We ran DFT (r2SCAN) on interstitial O in a-InGaZnO4 at a reduced density of 5.53 g/cm³ (q = -1, d(O–In) = 2.27, 2.30, 2.40 Å) (remark: a learned potential made the glass) and found that its Bader charge of that O is -0.88 e.

We ran transition-state theory on HSE06-D3(BJ)//r2SCAN+rVV10 on the reaction O-H* + Ru(EtCp)2 → O-Ru(EtCp)* + EtCpH (Ru(EtCp)2 = bis(ethylcyclopentadienyl)ruthenium) at a full inhibitor layer of acetylacetone (enol) (bound by Hacac + OH* → C5H7O2* + H2O; 3.6 per nm²), less one molecule per cell, on amorphous Al2O3 with 7.2 OH per nm² (1.11 nm² cell, gas at 10 Pa) (remark: not checked against measurements; an unconfirmed saddle; one patch of a glass that a learned potential made; the slab has a lower form; with estimated vibrations) and found that its Arrhenius activation energy of the reaction from the adsorbed state (250 °C) is 3.12 eV, its log10 of the rate constant of the reaction from the adsorbed state in s⁻¹ (250 °C) is -18.2, its log10 of the reverse rate constant in s⁻¹ (250 °C) is 11.0 and its log10 of the reaction probability per collision (250 °C) is -30.2.

We ran RPBE on PBEsol geometries on Cr_Mo at the 1/2⟨111⟩ screw dislocation in cubic Mo in Im-3m, no. 229 (b = 1/2⟨111⟩, line direction ⟨111⟩, defect spacing of 8.1 Å along the line) (remark: the same calculation in r2SCAN missed its lab check in other metals) and found that its binding energy to the dislocation (positive if they attract) is 0.09 eV.

We ran r2SCAN+rVV10 on a free-standing (100) film of 6 cation layers cut from monoclinic (P21/c) ZrO2 (with 2 HCl taken up on each face per 28 Å² cell) (remark: not checked against measurements; sensitive to the arrangement of H) and found that its magnitude of the difference between its faces' vacuum levels is 0.00 eV and its change in ionisation energy from the bare film (from the bulk band edge, mean of both faces) is 0.86 eV.

We ran transition-state theory on rev-vdW-DF2//r2SCAN+rVV10 on the reaction Mo(PhEt)2 → C16H19Mo* + H* (by C-H scission, on the surface's metal atoms; Mo(PhEt)2 = bis(ethylbenzene)molybdenum) on clean TiN(100) surface (10 Pa gas pressure, 1.16 nm² cell) (remark: this method missed its lab check on sticking probabilities; a structure isn't fully relaxed; assumes that the H is carried off; crowded by its periodic images) and found that its log10 of the net rate per site in s⁻¹, ignoring competing reactions (150 °C) is -2.9, its log10 of the net rate per site in s⁻¹, ignoring competing reactions (250 °C) is -2.7, its log10 of the net rate per site in s⁻¹, ignoring competing reactions (350 °C) is -2.6 and its log10 of the net rate per site in s⁻¹, ignoring competing reactions (450 °C) is -2.4.

When the (10-13) twin boundary of TaN with the WC structure is calculated with r2SCAN + Landauer transport (remark: this method missed its lab check on pure metals' clean boundaries; sensitive to the cell, as the crystal has few channels), the specific resistance is 90.7 fΩ m², the mean electron reflection probability is 69.4 % and the Landauer conductance per area is 0.007655 ×10¹⁵ S/m².

When gaseous Cu(nacnac)(NH3) (name: ammine(N,N'-dimethyl-2,4-pentanediiminato)copper) is calculated with ωB97X-D3(BJ), the Hirshfeld charge on the Cu atom is 0.28 e, the Hirshfeld charge on the N,N'-dimethyl-2,4-pentanediiminato ligand is -0.45 e and the Hirshfeld charge on the ammine ligand is 0.17 e.

We ran optB88-vdW//r2SCAN+rVV10 on the reaction HfCp(NMe2)3 → C11H22HfN3* + H* (by C-H scission; HfCp(NMe2)3 = (cyclopentadienyl)tris(dimethylamido)hafnium) at a full inhibitor layer of methanesulfonic acid (bound by MeSO3H → CH3SO3* + ½ H2; 5.4 per nm²), less one molecule per cell, on bare Cu(111) (1.48 nm² cell) (remark: not checked against measurements; the inhibitors move aside, over an unknown barrier; the reference layer relaxed to a lower form) and found that its reaction energy (from the separated reactants to the adsorbed products) is -1.31 eV.

When a Zn atom (bonded to 4 O; 2.49 Å from the defect) at interstitial H (charge +1; as a hydroxyl; nearest metals Zn at 2.5 Å, Zn at 2.5 Å, Zn at 2.7 Å, Zn at 2.9 Å and Zn at 3.2 Å) in amorphous oxide of Ga and Zn in the atomic ratio 1:2 is calculated with DFT (r2SCAN) (remark: such values missed their lab check; a learned potential made the glass; includes a lasting rearrangement of the glass), the quadrupole coupling C_Q of ⁶⁷Zn is -30.6 MHz and the field-gradient asymmetry η is 0.57.

We ran scalar-relativistic ωB97M-V on a free pair of neutral fluorine and chromium atoms (lowest electronic state found, relative to the separated-atom limit) (remark: not checked against measurements) and found that its interaction energy (0.4 Å apart) is 916.9 eV, its interaction energy (0.45 Å apart) is 653.6 eV, its interaction energy (0.5 Å apart) is 463.7 eV, its interaction energy (0.6 Å apart) is 241.7 eV, its interaction energy (0.7 Å apart) is 133.9 eV and its interaction energy (0.8 Å apart) is 78.70 eV.

We ran PBE0-D3(BJ)//ωB97X-D3(BJ) on the gas-phase dissociation InMe2(SiCl3) → InMe2 + SiCl3 (remark: not checked against measurements) and found that its bond dissociation energy at 0 K is 2.73 eV.

When the initial uptake of MoO2Cl2 after the inhibitor pyridine (100 Pa; a layer with a one-molecule gap in each cell wherever it stays) on bare TiN(100) versus amorphous HfO2 with 6.7 OH per nm² (precursor at 10 Pa) is calculated with transition-state theory on r2SCAN+rVV10 (no better than guessing on published processes) (remark: this method missed its lab check on sticking probabilities; first steps on ideal surfaces, not a film's selectivity; one patch of a glass that a learned potential made; the limits are for a further step that takes 1 s or no time; this approach missed its lab check on selectivity; uptake on TiN(100) is rough), the lower limit of log10 of the uptake rate on TiN(100) over that on HfO2 (400 °C) is -3.2, the lower limit of log10 of the uptake rate on TiN(100) over that on HfO2 (550 °C) is -5.9, the upper limit of log10 of the uptake rate on TiN(100) over that on HfO2 (400 °C) is 0.0 and the upper limit of log10 of the uptake rate on TiN(100) over that on HfO2 (550 °C) is 0.0.